Computed values

## Hf4WCr (P4/mmm)
DFT-r2SCAN results
net moment: 0.43 μB per atom

## tetragonal Cu4Ti3 (#139)
AM05 results
remark: doubtful: the run may have ended in a false, metastable or unconverged electronic or spin state
net moment: 0.00 μB per atom

## hexagonal MnCN2 (#187)
DFT-PBEsol results
net moment: 0.00 μB per atom

## orthorhombic Cu2Co2NiTa (#44)
DFT-r2SCAN results
net moment: 0.41 μB per atom

## L10 MnPd (P4/mmm), +0.5% biaxial strain in the (001) plane
LAK results
net moment: 0.00 μB per atom

## Co5In3 (Im-3m)
DFT-PBEsol results
net moment: 0.65 μB per atom

## tetragonal Pt5PdCo2 (#139), +2.4% [001] uniaxial strain
DFT-PBEsol results
net moment: 0.73 μB per atom

## hexagonal NiTaP (#187), at the lattice parameters of HfNiP
DFT-r2SCAN results
net moment: 0.00 μB per atom

## rhombohedral PbRu2Cr (#166), at the lattice parameters of CrRu2Sn
DFT-HSE06 results
net moment: 0.00 μB per atom

## tetragonal MnHfSc2 (#123)
DFT-r2SCAN results
remark: doubtful: it relaxed to a cell whose proportions differ from the given one's by over 8%
net moment: 0.92 μB per atom

## L12 Ni3Fe (Pm-3m), -3% uniaxial strain along [110]
DFT-r2SCAN results
net moment: 1.32 μB per atom
experimental value: unstrained Ni3Fe (Cu3Au type, Pm-3m): saturation moment per atom 1.2 μB (0 K, ordered state)

## monoclinic CrCoCu2O4 (#12), -1.2% isotropic strain within the (001) plane
HISS results
net moment: 0.00 μB per atom

## tetragonal AgRu2Mg3 (#123)
DFT-HSE06 results
net moment: 0.32 μB per atom

## tetragonal MnScAsO (#129), +1% isotropic strain within the (001) plane
PBEsol+SOC results
net moment: 0.45 μB per atom

## tetragonal Mn3Ba2As2O2 (#119)
HISS results
net moment: 0.56 μB per atom

## trigonal VHf4S6Se4 (#156), at the lattice parameters of Hf4ZrS6Se4
HSE06+D3(BJ) results
net moment: 0.07 μB per atom

## orthorhombic CuNiRhTi (#47), at the lattice parameters of HfRhNiCu
DFT-r2SCAN results
net moment: 0.00 μB per atom

## Mn3Si (Fm-3m), -3.6% uniaxial strain along [001], other dimensions held
DFT-PBEsol results
net moment: 0.31 μB per atom

## trigonal Co2BaO6 (#162)
DFT-PBEsol results
net moment: 0.44 μB per atom

## tetragonal Co2EuP2 (#139)
DFT-HSE06 results
net moment: 1.78 μB per atom

## hexagonal MnO (#186)
DFT (LDA) results
remark: not the ground state
net moment: 2.45 μB per atom

## FeAl (Imma), at 6 GPa
AM05 results
net moment: 0.00 μB per atom

## rhombohedral AlNi2Co (#166)
DFT-r2SCAN results
net moment: 0.67 μB per atom

## tau-AlMn, -0.8% isotropic strain within the (110) plane
DFT-r2SCAN results
net moment: 1.34 μB per atom